Simulation summary

Q: What does r2SCAN+D3(BJ) give for the P_Se defect in BiSb₃SeTe₅ [R3m] (1-in-4 replacement)?
A: The substitutional energy is 1.23 eV.

Q: What does DFT-LDA give for the Cl_Se defect (next to 4 Hg) in Hg₃Zn₃S₄Se₂ [P3m1] (1-in-6 replacement) (remark: doubtful: it includes the strain energy of another functional's geometry)?
A: The substitutional energy is -0.14 eV.

Task: estimate the DFT (PBE) result for the Zr_In defect (site 1 of 2) in Y₂Sc₃In₂N₇ [Imm2] (1-in-4 replacement).
Answer: substitutional energy -4.18 eV

Q: What does PET-OMAD-S (machine-learned potential) give for the P_Se defect (site 2 of 3) in ordered ZnSe₀.₅Te₀.₅ [P3m1] (1-in-9 replacement)?
A: The substitutional energy is 1.35 eV.

Task: estimate the LAK result for the Te_As defect (site 5 of 6) in Ga₅Al₂PAs₆ [Cm] (1-in-18 replacement) (remark: doubtful: it includes the strain energy of another functional's geometry).
Answer: substitutional energy 1.48 eV

Task: estimate the DFT (r2SCAN) result for the N_C defect in Si₂CGe [P3m1] (1-in-9 replacement) (remark: doubtful: it includes the strain energy of another functional's geometry).
Answer: substitutional energy 0.18 eV

Task: estimate the DFT (PBEsol) result for the Hf_Ti defect in rock-salt titanium carbide [Fm-3m] (1-in-16 replacement).
Answer: substitutional energy 0.28 eV

Task: estimate the PBE+D3(BJ) result for the As_Te defect in ordered CdS₀.₅Te₀.₅ [P-4m2] (1-in-8 replacement) (remark: doubtful: it includes the strain energy of another functional's geometry).
Answer: substitutional energy 1.30 eV

Q: What does DFT (PBE) give for As substituting for Ge in Zr2Ge2PCl [P4mm] (1 in 8)?
A: The substitutional energy is 0.00 eV.

Q: What does DFT-LDA give for the Sn_Al defect in aluminum (1-in-27 replacement) (remark: doubtful: it includes the strain energy of another functional's geometry)?
A: The substitutional energy is 0.92 eV.

Task: estimate the DFT (PBE) result for Ta substituting for Hf in HfNi3 [P63/mmc] (1 in 6).
Answer: substitutional energy 0.68 eV

Task: estimate the r2SCAN+SOC result for Bi substituting for Si in fluorite-type CoSi2 [Fm-3m] (1 in 16).
Answer: substitutional energy 3.52 eV